Simulation summary

Task: estimate the RPBE//rev-vdW-DF2 result for the elementary step SiHCl3(ads) → SiHCl2(ads) + Cl(ads) on PF3-precovered (2.9 nm⁻²) δ-Ni2Si(100) with Ni termination, indexed in the b < a < c setting (A = 1.05 nm²) (remark: the layer rearranges into a higher form than its reference, and a lower one may exist; an adsorbed state may be short-lived; it may split as it lands; the reactant is unbound in this method, so this means little).
Answer: activation energy from the adsorbed reactant 0.52 eV

Task: estimate the r2SCAN+rVV10//rev-vdW-DF2 result for the reaction Hdmap* → dmap* + H* on Al-terminated NiAl(100) (Hdmap: 1-dimethylamino-2-propanol, dmap: 1-dimethylamino-2-propoxide) (remark: the same calculation in rev-vdW-DF2 missed its lab check).
Answer: activation energy from the adsorbed reactant 0.18 eV and transition-state energy referenced to the vapour-phase reactant -1.62 eV

Q: What does r2SCAN+rVV10//rev-vdW-DF2 give for the reaction CoH(PF3)4* → CoH(PF3)3* + PF3* on Co/Si-terminated CoSi(100) precovered with 20.5 Co per nm² (1.56 nm² cell) (remark: the same calculation in rev-vdW-DF2 missed its lab check on clean surfaces' barriers; the energy of spin polarization is rev-vdW-DF2's; it may split as it lands; the path may rise further; only an estimate, as no saddle converged; the slab's lower magnetic state isn't used; further bonds break past the saddle)?
A: The activation energy from the adsorbed reactant is 0.41 eV.

Q: What does r2SCAN+rVV10//rev-vdW-DF2 give for the reaction Si3H8* → SiH3SiH2* + SiH3* on Si-terminated CoSi2(111) precovered with 0.7 iPr-dad per nm² (1.49 nm² cell, iPr-dad: 1,4-diisopropyl-1,4-diazabutadiene) (remark: the same calculation in rev-vdW-DF2 missed its lab check on clean surfaces' barriers)?
A: The activation energy from the adsorbed reactant is 0.79 eV, the reverse reaction barrier with respect to separately adsorbed products is 2.67 eV and the transition-state energy referenced to the vapour-phase reactant is 0.15 eV.

Q: What does rev-vdW-DF2 give for the decomposition of Si2H6* to SiH3SiH2* + H* over silicon-terminated tetragonal WSi2(112) with preadsorbed bromine (6.4 atoms/nm²) (A = 1.24 nm²) (remark: this method missed its lab check on clean surfaces' barriers; the surface itself rearranges; the layer has a lower arrangement that the search missed; the saddle has no imaginary mode on a rigid slab; the saddle is mainly another motion than the bond's breaking)?
A: The activation energy from the adsorbed reactant is 1.05 eV.

Q: What does optB88-vdW//rev-vdW-DF2 give for Ru(acac)3(ads) → Ru(CH3C(O)CHC(CH2)O)(acac)2(ads) + H(ads) on B-precovered Ru(10-15) (10.6 B/nm²) (1.69 nm² cell, acac: acetylacetonate) (remark: the same calculation in rev-vdW-DF2 missed its lab check on clean surfaces' barriers; the surface itself rearranges; the program warned about an electronic state; the search may have missed a lower arrangement of the layer)?
A: The activation energy from the adsorbed reactant is 0.48 eV.

Task: estimate the rev-vdW-DF2 result for the reaction MoO2(acac)2* → MoO2(CH3C(O)CC(CH3)O)(acac)* + H* on Mo(110) precovered with 14.3 Al per nm² (1.75 nm² cell, acac: acetylacetonate) (remark: this method missed its lab check on clean surfaces' barriers; the barrier may be too high, as the path starts above the reactants' lowest state).
Answer: activation energy from the adsorbed reactant 1.00 eV, transition-state energy referenced to the vapour-phase reactant -4.09 eV and transition-state destabilisation relative to the clean surface, both energies referenced to the gas (positive = less stable) 1.32 eV

Task: estimate the rev-vdW-DF2 result for the reaction Ni(tmeda)Cl2* → Ni(tmeda)Cl* + Cl* on Al-terminated Ni2Al3(10-11) (tmeda: tetramethylethylenediamine) (remark: this method missed its lab check; it probably has a faster way to split).
Answer: activation energy from the adsorbed reactant 0.01 eV and transition-state energy referenced to the vapour-phase reactant -4.90 eV

Task: estimate the rev-vdW-DF2 result for the elementary step *CH3CH2I → *CH3CHI + *H on Rh(111) in the presence of 1.9 adsorbed MeCp per nm² (A = 1.57 nm²) (remark: this method missed its lab check on clean surfaces' barriers; only an estimate, as no saddle converged; further bonds break past the saddle; the top lies below the separated reactants or products).
Answer: activation energy from the adsorbed reactant 0.37 eV

Task: estimate the optB88-vdW//rev-vdW-DF2 result for the H-transfer step from adsorbed CH3C to the Ir(100) surface, CH3C* → CH2C* + H* (remark: the same calculation in rev-vdW-DF2 missed its lab check).
Answer: activation energy from the adsorbed reactant 0.87 eV

Q: What does optB88-vdW//rev-vdW-DF2 give for cyclo[CH(SiH)CHCHCHCH]* -> (Cp)* + SiH* on Si/Ti-terminated Ti5Si3(0001) (remark: the same calculation in rev-vdW-DF2 missed its lab check; the program warned about an electronic state)?
A: The activation energy from the adsorbed reactant is 0.22 eV.

Q: What does optB88-vdW//rev-vdW-DF2 give for the decomposition of chemisorbed or physisorbed HfNI3 to surface-bound HfNI2 and I on Hf/N-terminated HfN(100) (remark: the same calculation in rev-vdW-DF2 missed its lab check; the saddle has no imaginary mode on a rigid slab)?
A: The activation energy from the adsorbed reactant is 0.30 eV.

Task: estimate the optB88-vdW//rev-vdW-DF2 result for the CH3–N bond-breaking step CH3N* → CH3* + N* on Al-terminated D023-ZrAl3(110) (remark: the same calculation in rev-vdW-DF2 missed its lab check).
Answer: activation energy from the adsorbed reactant 1.63 eV

Q: What does r2SCAN+rVV10//rev-vdW-DF2 give for dissociation of adsorbed PtO(acac) into adsorbed PtO and adsorbed acetylacetonate on the (111) surface of Pt (acac: acetylacetonate) (remark: the same calculation in rev-vdW-DF2 missed its lab check; may include the slab's own magnetism)?
A: The activation energy from the adsorbed reactant is 1.27 eV.

Task: estimate the RPBE//rev-vdW-DF2 result for dissociation of adsorbed SiH3Cl into SiH3* and Cl* on Si-terminated MoSi2(112) (tetragonal phase) bearing 4.0 N(CH3)2 per nm² (A = 1.24 nm²) (remark: the barrier may be too low, as DFT didn't follow the whole path; the reactant is unbound in this method, so this means little).
Answer: activation energy from the adsorbed reactant 1.93 eV

Q: What does RPBE//rev-vdW-DF2 give for the reaction Ti(N(CH3)2)2Cl2* → Ti(N(CH3)2)2Cl* + Cl* on Al-terminated Al3Ti(110) precovered with 8.6 Cl per nm² (A = 1.4 nm²) (remark: the surface itself rearranges; the layer rearranges into a higher form than its reference, and a lower one may exist; may include a further rebuilding of the surface; the layer is metastable; only an estimate, as no saddle converged; the reactant is unbound in this method, so this means little)?
A: The activation energy from the adsorbed reactant is 1.95 eV.

Q: What does r2SCAN+rVV10//rev-vdW-DF2 give for the reaction SiCl3OC(CH3)(CHC(CH3)(O))* → SiCl2OC(CH3)(CHC(CH3)(O))* + Cl* on Sc/Si-terminated ScSi(010) (axes c < a < b) (remark: the same calculation in rev-vdW-DF2 missed its lab check; a lower, chelated state may have been missed; it probably has a faster way to split)?
A: The activation energy from the adsorbed reactant is 0.25 eV.

Task: estimate the RPBE//rev-vdW-DF2 result for the reaction Al(N(CH3)2)I2* → AlI2* + N(CH3)2* on Al/Cu-terminated η2-CuAl(001) (axes b < c < a) (remark: the saddle has no imaginary mode on a rigid slab).
Answer: activation energy from the adsorbed reactant 0.87 eV and transition-state energy referenced to the vapour-phase reactant -0.61 eV

Q: What does r2SCAN+rVV10//rev-vdW-DF2 give for the reaction NiCp2* → Ni(Cp)* + (Cp)* on Ni/Si-terminated NiSi(111) precovered with 2.6 N(CH3)2 per nm² (A = 1.54 nm²) (remark: the same calculation in rev-vdW-DF2 missed its lab check on clean surfaces' barriers; only an estimate, as no saddle converged)?
A: The activation energy from the adsorbed reactant is 1.16 eV.

Q: What does r2SCAN+rVV10//rev-vdW-DF2 give for the surface reaction CH3CH(CH3)NH2* → CH3CH(CH3)NH* + H* over θ-CuAl2(101) (Al/Cu termination) (remark: the same calculation in rev-vdW-DF2 missed its lab check)?
A: The activation energy from the adsorbed reactant is 1.16 eV and the transition-state energy referenced to the vapour-phase reactant is -0.20 eV.

Task: estimate the RPBE//rev-vdW-DF2 result for cleavage of SiH3* into SiH2* and H* on CsCl-structured RuSi(110) with Ru/Si termination and 14.4 preadsorbed Si per nm² (A = 0.97 nm²) (remark: the surface itself rearranges; the barrier may be too high, as the path starts above the reactants' lowest state).
Answer: activation energy from the adsorbed reactant 1.16 eV and reverse reaction barrier with respect to separately adsorbed products 1.04 eV

Task: estimate the optB88-vdW//rev-vdW-DF2 result for dissociation of adsorbed Si3H8 into adsorbed SiH3SiH2SiH2 and an adsorbed H atom on Si-terminated MnP-type RhSi(011) (axes b < a < c) (remark: the same calculation in rev-vdW-DF2 missed its lab check; it probably has a faster way to split).
Answer: activation energy from the adsorbed reactant 0.01 eV and transition-state energy referenced to the vapour-phase reactant -0.87 eV

Q: What does RPBE//rev-vdW-DF2 give for bond scission in SiCl2CH3* yielding SiClCH3* + Cl* on Si-terminated HfSi(210) (axes chosen so that b < c < a)?
A: The activation energy from the adsorbed reactant is 0.08 eV.

Task: estimate the RPBE//rev-vdW-DF2 result for dissociation of adsorbed CH3CH2CH2 into CH3CH2CH* and H* on Si-terminated Mo5Si3(110) (remark: the barrier may be too low, as DFT didn't follow the whole path).
Answer: activation energy from the adsorbed reactant 0.83 eV